First-principles data

formula	space group	system	method	remark	result
intermetallic VNi6Bi	P4/mmm	biaxially strained by -2% in the (001) plane	r2SCAN	without LO-TO splitting	ω_max(Γ) 292 cm⁻¹
Sb2CrO2S3	I4/mmm	-	HISS	-	calculated electronic band gap 0.00 eV
ZnTe	I4/m	-	MACE-MPA-0 (machine-learned potential)	-	ω_max(Γ) of the simulation cell 189.2 cm⁻¹
intermetallic TiCo4Pt	F-43m	-	SCAN+rVV10	doubtful	mean density of states in a window of roughly ±0.2 eV centred on EF 1.091 states/eV per atom; degree of spin polarisation around EF -56.28 %; largest single-site spin moment (m_max) 1.803 Bohr magnetons
V2Mn	I4/mmm	-1.5% biaxial strain in the (110) plane	HISS	-	volume per atom 11.7 Å³ per atom
B2 CoGa	Pm-3m	+3% biaxial strain in the (111) plane, other dimensions held	MACE-MPA-0 (machine-learned potential)	without LO-TO splitting	ω_max(Γ) 197 cm⁻¹
In6SbAs5	Cm	-	PBEsol	-	E_f -0.05 eV/atom
CaICl	C2/m	-	HSE06+D3(BJ)	doubtful	hole conductivity effective mass (directional harmonic mean) 1.121 m_0
Au2InAlS2Se2	C2	biaxially strained by -1% in the (010) plane	PBEsol	-	lowest zone-center optical phonon frequency (negative if imaginary) 15.47 cm⁻¹; average ε∞ 8.546; orientationally averaged refractive index in the long-wavelength limit 2.923
F	Cmce	at 1 GPa	LDA	without LO-TO splitting	ω_max(Γ) 955 cm⁻¹
lithium selenide (LiSe2)	P21/c	-	PBEsol	-	volume per atom 22.7 Å³ per atom
lead cadmium zinc selenide (PbCd3Zn2Se6)	Cm	-	HSE06	-	calculated electronic band gap 1.94 eV
magnesium cadmium mercury selenide (MgCdHg2Se4)	I-42m	uniaxial [100] strain of -1.6%	HSE06	-	lowest zone-center optical phonon frequency (negative if imaginary) 26.37 cm⁻¹
Ga3AlAs3Sb	R3m	+3.6% shear, axes [0001] and [1-100]	LDA	-	calculated electronic band gap 0.00 eV
Ru3Pd3Ge2Si	Amm2	-	MACE-MPA-0 (machine-learned potential)	doubtful: it relaxed to a cell whose proportions differ from the given one's by over 8%	Hill-averaged shear modulus GH 46.47 GPa; Hill-averaged Young's modulus 127.7 GPa; Poisson's ratio (Voigt–Reuss–Hill average) 0.374; aggregate compressional wave velocity VP 4.772 km s⁻¹; polycrystalline transverse sound velocity 2.140 km s⁻¹; Debye characteristic temperature from elastic data 294.9 K
titanium niobium nitride (TiNbN)	P4/nmm	-	PBEsol	-	mean density of states in a window of roughly ±0.2 eV centred on EF 0.522 states/eV per atom; Hill-averaged shear modulus GH 84.97 GPa; Hill-averaged Young's modulus 227.4 GPa; C11 357.5 GPa; C12 202.2 GPa; C13 153.1 GPa
Be3Mg3S5Te	P3m1	-	r²SCAN+SOC	-	volume per atom 19.9 Å³ per atom
potassium gold chloride (K4AuCl3)	Pm-3m	-	LDA	-	incompressibility 22 GPa
cesium rubidium fluoride (CsRbF2)	P4/mmm	-	HSE06	-	calculated minimum direct band gap 8.214 eV
copper nickel oxide (CuNiO2)	C2/m	-	HSE03	doubtful: it relaxed to a cell whose proportions differ from the given one's by over 8%	largest single-site spin moment (m_max) 0.945 Bohr magnetons
NiAs-type MgSe	-	biaxially strained by +2% in the (0001) plane	WC	-	energy relative to the unstrained structure 7.084 meV/atom; ⟨σ∥⟩ (tension positive) 2.750 GPa
Mg2TiGeO6	C2/m	-	r2SCAN	-	volume per atom 9.4 Å³ per atom
Cd3SnS4	I-42m	-	PBEsol	-	volume per atom 26.6 Å³ per atom
sodium aluminum tin sulfide (NaAlSnS4)	I-4	-	r²SCAN+SOC	-	volume per atom 25.9 Å³ per atom